First-principles data

A C atom (bonded to H, 2 C and Co; one of 5 alike) of intact adsorbed CoCp(CO)2 on pristine GaN (10-10) facet (surface concentration Γ = 1.01 nm⁻²) was studied in PBEsol ΔSCF on r2SCAN+rVV10 geometries (remark: not checked against measurements), where its core-level C 1s binding-energy shift (relative to C bonded to H, 2 C and Co in gaseous CoCp(CO)2) equals -0.82 eV. A C atom (in C5H5Mg; bonded to H and 2 C; one of 2 alike) of the adsorbed product of the step N-H* + MgCp2 → N-Mg(C5H5)* + CpH on (NH2 + H)/AlN(10-10) (one Al-NH2 bond per top Al, one N-H bond per top N) (surface concentration Γ = 1.08 nm⁻²) was studied in r2SCAN ΔSCF on r2SCAN+rVV10 geometries (remark: not checked against measurements; the product may have lower forms), where its core-level C 1s binding-energy shift (relative to C bonded to H, 2 C and Mg in gaseous MgCp2) equals -1.62 eV, its initial-state part of the C 1s shift (relative to C bonded to H, 2 C and Mg in gaseous MgCp2) equals -0.68 eV and its final-state (screening) part of the C 1s shift (relative to C bonded to H, 2 C and Mg in gaseous MgCp2) equals -0.94 eV. A C atom (in C8H24HfN4; bonded to 3 H and N; C-N 1.45 Å; one of 6 alike) of reacted Hf(NMe2)4 (turned into C8H24ClHfN4 (with Cl from the slab, on Ge)) on Ge(100)-(2×1) with the dangling bond of every dimer atom saturated by one Cl (surface concentration Γ = 0.78 nm⁻²) was studied in r2SCAN ΔSCF on r2SCAN+rVV10 geometries (remark: not checked against measurements; other products may be lower), where its core-level C 1s binding-energy shift (relative to C bonded to 3 H and N in gaseous Hf(NMe2)4, a mean over 8 such atoms) equals -0.17 eV, its initial-state part of the C 1s shift (relative to C bonded to 3 H and N in gaseous Hf(NMe2)4, a mean over 8 such atoms) equals 0.86 eV and its final-state (screening) part of the C 1s shift (relative to C bonded to 3 H and N in gaseous Hf(NMe2)4, a mean over 8 such atoms) equals -1.03 eV. Within HSE06 ΔSCF on r2SCAN geometries, the C_O–Ti_Hf pair in HfO4Zr (space group Pc, #7) (polar orthorhombic phase, Hf and Zr in alternate (001) planes, charge +2, on the O site with 2 Hf at 2.04 to 2.13 Å and 1 Zr at 2.17 Å, atom: C with 2 O at 1.46 to 1.48 Å, 1 Ti at 1.98 Å and 1 Hf at 2.32 Å, part of the defect) (remark: such values missed their lab check) is found to have a core-level C 1s binding-energy shift (relative to C on O's site at charge -2) of 5.75 eV. Within PBEsol ΔSCF on r2SCAN+rVV10 geometries, a C atom (in C3H8N; bonded to 3 H and C) of reacted Ti(NEtMe)4 (split into C9H24N3Ti (on Si and Ti) and C3H8N (on Ti)) on clean C54-TiSi2(001) slab (surface concentration Γ = 0.64 nm⁻²) (remark: not checked against measurements; the thin slab distorts; the surface is metastable, as it has a lower form; other products may be lower) is found to have a core-level C 1s binding-energy shift (relative to C bonded to 3 H and C in gaseous Ti(NEtMe)4, after adding the adsorbate-free surface's work function) of -1.28 eV. Within PBEsol ΔSCF on r2SCAN+rVV10 geometries, a C atom (bonded to 3 H and C; C-C 1.51 Å) of intact adsorbed (3-aminopropyl)triethoxysilane on clean (0001) surface of ruthenium (surface concentration Γ = 0.63 nm⁻²) (remark: not checked against measurements; a charge-transfer final state, so the main line may lie higher) is found to have a core-level C 1s binding-energy shift (relative to C bonded to 3 H and C in gaseous APTES, after adding the adsorbate-free surface's work function) of 1.31 eV. Within PBEsol ΔSCF on r2SCAN+rVV10 geometries, a C atom (in C4H10AlO; bonded to H, O and 2 C) of the adsorbed product of the step AlMe2(OiPr) → AlMe(OiPr)* + Me* on beta-Si3N4 (0001) (clean surface) (surface concentration Γ = 0.67 nm⁻²) (remark: not checked against measurements; the surface is metastable, as it has a lower form; the product may have lower forms) is found to have a core-level C 1s binding-energy shift (relative to C bonded to H, O and 2 C in gaseous AlMe2(OiPr)) of 0.58 eV. Within PBEsol ΔSCF on r2SCAN+rVV10 geometries, a C atom (bonded to 3 H and N; one of 8 alike) of intact adsorbed Sn(NMe2)4 on pristine TiN (100) facet (surface concentration Γ = 0.86 nm⁻²) (remark: not checked against measurements; at best metastable, as a reacted form is lower; the hole is probably overscreened in this small cell) is found to have a core-level C 1s binding-energy shift (relative to C bonded to 3 H and N in gaseous Sn(NMe2)4, after adding the adsorbate-free surface's work function) of -1.52 eV. Within RPBE ΔSCF on r2SCAN+rVV10 geometries, a C atom (in CH3; bonded to 3 H, and to Cu of the surface) of the adsorbed product of the step AlMe* → Al* + Me* (earlier: AlMe3 monomer dissociates at its bond to Me, then the fragment gives Me to the face) on clean (111) surface of copper (surface concentration Γ = 1.14 nm⁻²) (remark: not checked against measurements; the product may have lower forms) is found to have a core-level C 1s binding-energy shift (relative to C bonded to 3 H and Al in gaseous AlMe3, after adding the adsorbate-free surface's work function) of -2.16 eV. A C atom (in C8H26N4Zr; bonded to 3 H and N; one of 8 alike) of reacted Zr(NMe2)4 (turned into C8H26N4Zr (with H2 from the slab, on O)) on amorphous SiO2 with 4.1 OH groups/nm² (surface concentration Γ = 0.69 nm⁻²) was studied in HSE06 ΔSCF on r2SCAN+rVV10 geometries (remark: not checked against measurements; one small patch, and a learned potential made the glass; the surface is metastable, as it has a lower form; other products may be lower), where its core-level C 1s binding-energy shift (relative to C bonded to 3 H and N in gaseous Zr(NMe2)4, a mean over 8 such atoms) equals 0.48 eV. Within PBEsol ΔSCF on r2SCAN+rVV10 geometries, a C atom (in C2H5S; bonded to 3 H and C) of reacted EtSH (split into C2H5S (on La) and H (on O)) on bare hexagonal La2O3(0001) (coverage 0.83 per nm²) (remark: not checked against measurements; other products may be lower; a little less sure, as it converged slowly) is found to have a core-level C 1s binding-energy shift (relative to C bonded to 3 H and C in gaseous EtSH) of -1.47 eV. Within PBEsol ΔSCF on r2SCAN+rVV10 geometries, a C atom (bonded to 3 H and C) of intact adsorbed EtOH on Al2O3 (amorphous, bare surface) (surface concentration Γ = 0.90 nm⁻²) (remark: not checked against measurements; one small patch, and a learned potential made the glass; at best metastable, as a reacted form is lower) is found to have a core-level C 1s binding-energy shift (relative to C bonded to 3 H and C in gaseous EtOH) of 0.39 eV. A C atom (bonded to N and 2 C; C-N 1.35 Å, C-C 1.40 to 1.41 Å) of intact adsorbed benzotriazole on ZrO2(-111) (monoclinic, hydroxylated, bridging OH at 4.5 nm⁻²) (surface concentration Γ = 0.75 nm⁻²) was studied in HSE06 ΔSCF on r2SCAN+rVV10 geometries (remark: not checked against measurements; at best metastable, as a reacted form is lower; a bond of the surface opens), where its core-level C 1s binding-energy shift (relative to C bonded to N and 2 C in gaseous benzotriazole, 1.36, 1.39 and 1.41 Å from its heavy neighbours) equals -0.84 eV. Within HSE06 ΔSCF on r2SCAN geometries, the Be_B–C_B pair in h-BN (at the measured lattice, charge 0, atom: C with 3 N at 1.33 to 1.39 Å, part of the defect) (remark: such values missed their lab check) is found to have a core-level C 1s binding-energy shift (relative to C on N's site at charge -1) of 9.29 eV. A C atom (bonded to 3 H and N; one of 8 alike) of intact adsorbed Hf(NMe2)4 on p(2×2)-O/Ir(111) (0.25 ML, fcc hollow) (surface concentration Γ = 0.98 nm⁻²) was studied in PBEsol ΔSCF on r2SCAN+rVV10 geometries (remark: not checked against measurements), where its core-level C 1s binding-energy shift (relative to C bonded to 3 H and N in gaseous Hf(NMe2)4, a mean over 8 such atoms, after adding the adsorbate-free surface's work function) equals -0.74 eV. A C atom (in a molecule with no bond to the surface; bonded to 2 F and 2 C; one of 4 alike) of intact adsorbed octafluorocyclobutane on bare amorphous InGaZnO4 (coverage 0.86 per nm²) was studied in HSE06 ΔSCF on r2SCAN+rVV10 geometries (remark: not checked against measurements; one small patch, and a learned potential made the glass), where its core-level C 1s binding-energy shift (relative to C bonded to 2 F and 2 C in gaseous C4F8) equals -0.66 eV. A C atom (in C4H12N2Sn; bonded to 3 H and N; one of 4 alike) of the adsorbed product of the step O-H* + O-Sn(NMe2)3* → (O)2Sn(NMe2)2* + HNMe2 (earlier: Sn(NMe2)4 binds at O-H and loses NMe2 as HNMe2) on hydroxyl-covered monoclinic HfO2(-111) with OH densities of 2.3 nm⁻² (terminal) and 2.3 nm⁻² (bridging) (surface concentration Γ = 0.76 nm⁻²) was studied in r2SCAN ΔSCF on r2SCAN+rVV10 geometries (remark: not checked against measurements; the product may have lower forms), where its core-level C 1s binding-energy shift (relative to C bonded to 3 H and N in gaseous Sn(NMe2)4) equals -0.40 eV, its initial-state part of the C 1s shift (relative to C bonded to 3 H and N in gaseous Sn(NMe2)4) equals 0.76 eV and its final-state (screening) part of the C 1s shift (relative to C bonded to 3 H and N in gaseous Sn(NMe2)4) equals -1.16 eV. Within PBEsol ΔSCF on r2SCAN+rVV10 geometries, a C atom (bonded to H, O and 2 C) of intact adsorbed iPrOH on clean (111) surface of palladium (surface concentration Γ = 0.95 nm⁻²) (remark: not checked against measurements) is found to have a core-level C 1s binding-energy shift (relative to C bonded to H, O and 2 C in gaseous iPrOH, after adding the adsorbate-free surface's work function) of -0.69 eV. Within r2SCAN ΔSCF on r2SCAN+rVV10 geometries, a C atom (in C4H13N2Si; bonded to 3 H and N; C-N 1.45 Å) of reacted SiH(NMe2)3 (split into C4H13N2Si (on Si) and C2H6N (on Si)) on unpassivated silicon (100) in the p(2×2) tilted-dimer structure (surface concentration Γ = 0.85 nm⁻²) (remark: not checked against measurements; other products may be lower) is found to have a core-level C 1s binding-energy shift (relative to C bonded to 3 H and N in gaseous SiH(NMe2)3) of -0.12 eV. Within r2SCAN ΔSCF on r2SCAN+rVV10 geometries, a C atom (in C5H14NOSn; bonded to 3 H and C; one of 2 alike) of the adsorbed product of the step O-Sn(iPr)(NMe2)2* + H2O → O-Sn(iPr)(NMe2)(OH)* + HNMe2 (earlier: Sn(iPr)(NMe2)3 binds at O-H and loses NMe2 as HNMe2) on (0001) face of wurtzite-structure ZnO after hydroxylation, carrying 5.6 OH bridges per nm² (surface concentration Γ = 0.92 nm⁻²) (remark: not checked against measurements; the slab has an unscreened polarization field; the product may have lower forms) is found to have a core-level C 1s binding-energy shift (relative to C bonded to 3 H and C in gaseous Sn(iPr)(NMe2)3) of -2.20 eV, an initial-state part of the C 1s shift (relative to C bonded to 3 H and C in gaseous Sn(iPr)(NMe2)3) of -1.41 eV and a final-state (screening) part of the C 1s shift (relative to C bonded to 3 H and C in gaseous Sn(iPr)(NMe2)3) of -0.79 eV. A C atom (in C2F3O2; bonded to 2 O and C) of the adsorbed product of the step OH* + CF3COOH → O2CCF3* + H2O on hydroxylated β-Ga2O3(010) (5.8 terminal OH/nm², 5.8 bridging OH/nm²) (surface concentration Γ = 0.73 nm⁻²) was studied in PBEsol ΔSCF on r2SCAN+rVV10 geometries (remark: not checked against measurements; the product may have lower forms; less sure, as electrons probably drifted into a level that the hole pulls down), where its core-level C 1s binding-energy shift (relative to C bonded to 2 O and C in gaseous CF3COOH) equals -2.28 eV. A C atom (bonded to 3 H and N; the lower in binding energy of 2 such) of intact adsorbed SiMe3(NMe2) on clean 4H-SiC (11-20) (surface concentration Γ = 0.93 nm⁻²) was studied in r2SCAN ΔSCF on r2SCAN+rVV10 geometries (remark: not checked against measurements; at best metastable, as a reacted form is lower), where its core-level C 1s binding-energy shift (relative to C bonded to 3 H and N in gaseous SiMe3(NMe2)) equals -0.30 eV, its initial-state part of the C 1s shift (relative to C bonded to 3 H and N in gaseous SiMe3(NMe2)) equals 1.46 eV and its final-state (screening) part of the C 1s shift (relative to C bonded to 3 H and N in gaseous SiMe3(NMe2)) equals -1.76 eV. A C atom (in C5H4; bonded to 2 C, and to 2 W of the surface) of the adsorbed product of the step C5H5* → C5H4* + H* (earlier: Cp is adsorbed alone) on clean (110) surface of tungsten (surface concentration Γ = 0.88 nm⁻²) was studied in RPBE ΔSCF on r2SCAN+rVV10 geometries (remark: not checked against measurements; the product may have lower forms), where its core-level C 1s binding-energy shift (relative to C bonded to H and 2 C in gaseous CpH, C-C 1.35 to 1.46 Å, after adding the adsorbate-free surface's work function) equals -1.51 eV. Within r2SCAN ΔSCF on r2SCAN+rVV10 geometries, a C atom (in C2H5O; bonded to 3 H and C) of the adsorbed product of the step OH* + EtOH → OEt* + H2O on surface-hydroxylated bixbyite-structured In2O3(111) bearing 3.4 bridge-bonded OH per nm² (surface concentration Γ = 0.56 nm⁻²) (remark: not checked against measurements; the product may have lower forms) is found to have a core-level C 1s binding-energy shift (relative to C bonded to 3 H and C in gaseous EtOH) of -1.52 eV, an initial-state part of the C 1s shift (relative to C bonded to 3 H and C in gaseous EtOH) of -0.20 eV and a final-state (screening) part of the C 1s shift (relative to C bonded to 3 H and C in gaseous EtOH) of -1.32 eV. A C atom (in C9H9O3Ru; bonded to O and Ru) of the adsorbed product of the step Ru(dmbd)(CO)3 → C9H9O3Ru* + H* (Ru(dmbd)(CO)3 dissociates at a C-H bond of one of the diene's methyls; dmbd = 2,3-dimethylbutadiene) on Pt(111), with a quarter layer of O in fcc hollows (2×2) (coverage 0.94 per nm²) was studied in r2SCAN ΔSCF on r2SCAN+rVV10 geometries (remark: not checked against measurements; the program warned about the relaxation's electronic state; the product may have lower forms), where its core-level C 1s binding-energy shift (relative to C bonded to O and Ru in gaseous Ru(dmbd)(CO)3, after adding the adsorbate-free surface's work function) equals -0.80 eV, its initial-state part of the C 1s shift (relative to C bonded to O and Ru in gaseous Ru(dmbd)(CO)3, after adding the adsorbate-free surface's work function) equals 1.49 eV and its final-state (screening) part of the C 1s shift (relative to C bonded to O and Ru in gaseous Ru(dmbd)(CO)3, after adding the adsorbate-free surface's work function) equals -2.29 eV. Within r2SCAN ΔSCF on r2SCAN+rVV10 geometries, a C atom (in C3H9Si; bonded to 3 H and Si; C-Si 1.85 Å) of reacted SiMe3Cl (split into C3H9Si (on O) and Cl (on Y)) on fluorinated bixbyite Y2O3(111), with 3.1 bridging F per nm² (coverage 0.52 per nm²) (remark: not checked against measurements; other products may be lower) is found to have a core-level C 1s binding-energy shift (relative to C bonded to 3 H and Si in gaseous SiMe3Cl) of -1.18 eV, an initial-state part of the C 1s shift (relative to C bonded to 3 H and Si in gaseous SiMe3Cl) of -0.20 eV and a final-state (screening) part of the C 1s shift (relative to C bonded to 3 H and Si in gaseous SiMe3Cl) of -0.98 eV. A C atom (in C4CoO4; bonded to O and Co, and to Co of the surface) of reacted Co2(CO)8 (split into 2 × C4CoO4 (on Co and Si)) on (111)-oriented CoSi2 with a bare surface ending in the atomic planes Si, Co, Si (surface concentration Γ = 0.91 nm⁻²) was studied in r2SCAN ΔSCF on r2SCAN+rVV10 geometries (remark: not checked against measurements; other products may be lower), where its core-level C 1s binding-energy shift (relative to C bonded to O and Co in gaseous Co2(CO)8, a mean over 6 such atoms, after adding the adsorbate-free surface's work function) equals -2.76 eV, its initial-state part of the C 1s shift (relative to C bonded to O and Co in gaseous Co2(CO)8, a mean over 6 such atoms, after adding the adsorbate-free surface's work function) equals 0.06 eV and its final-state (screening) part of the C 1s shift (relative to C bonded to O and Co in gaseous Co2(CO)8, a mean over 6 such atoms, after adding the adsorbate-free surface's work function) equals -2.82 eV. A C atom (in C2H5Zn; bonded to 3 H and C) of reacted ZnEt2 (split into C2H5Zn (on Ge) and C2H5 (on Si)) on buckled-dimer Si0.5Ge0.5(100)p(2×2) surface without adsorbates (surface concentration Γ = 0.82 nm⁻²) was studied in HSE06 ΔSCF on r2SCAN+rVV10 geometries (remark: not checked against measurements; one random arrangement of the alloy; other products may be lower), where its core-level C 1s binding-energy shift (relative to C bonded to 3 H and C in gaseous ZnEt2) equals -0.94 eV. A C atom (bonded to O and 2 C, and to As of the surface) of intact adsorbed hexafluoroacetylacetone (enol) on pristine In0.5Ga0.5As (110) facet (surface concentration Γ = 0.69 nm⁻²) was studied in r2SCAN ΔSCF on r2SCAN+rVV10 geometries (remark: not checked against measurements; the alloy is an ordered stand-in), where its core-level C 1s binding-energy shift (relative to C bonded to O and 2 C in gaseous Hhfac, 1.31, 1.36 and 1.52 Å from its heavy neighbours) equals -2.77 eV, its initial-state part of the C 1s shift (relative to C bonded to O and 2 C in gaseous Hhfac, 1.31, 1.36 and 1.52 Å from its heavy neighbours) equals -0.39 eV and its final-state (screening) part of the C 1s shift (relative to C bonded to O and 2 C in gaseous Hhfac, 1.31, 1.36 and 1.52 Å from its heavy neighbours) equals -2.38 eV. A C atom (bonded to 2 H and 2 C) of gaseous propionic acid (EtCOOH) (isolated molecular species) was studied in CCSD(T) with a fixed core hole on r2SCAN+rVV10 geometries, where its core-level C 1s binding-energy shift (relative to C bonded to 4 H in gaseous CH4) equals 0.55 eV. A C atom (in C5H7O2, which has no bond to the surface; bonded to O and 2 C; one of 2 alike) of reacted acetylacetone (enol) (split into C5H7O2 (with no bond to the surface) and H (on O)) on hydroxylated MgO(111), with 13.1 bridging OH per nm² (coverage 1.09 per nm²) was studied in HSE06 ΔSCF on r2SCAN+rVV10 geometries (remark: not checked against measurements; other products may be lower; less sure, as electrons probably drifted into a level that the hole pulls down), where its core-level C 1s binding-energy shift (relative to C bonded to O and 2 C in gaseous Hacac, C-O 1.25 Å, C-C 1.43 to 1.50 Å) equals -2.69 eV. Within PBEsol ΔSCF on r2SCAN+rVV10 geometries, a C atom (in C2H4; bonded to 3 H and C) of reacted GaEt3 (split into C2H5Ga (on Ta), C2H5 (on Ta), C2H4 (on Ta) and H (on Ta)) on bare Ta(110) (coverage 0.81 per nm²) (remark: not checked against measurements; other products may be lower) is found to have a core-level C 1s binding-energy shift (relative to C bonded to 3 H and C in gaseous GaEt3, after adding the adsorbate-free surface's work function) of -0.44 eV.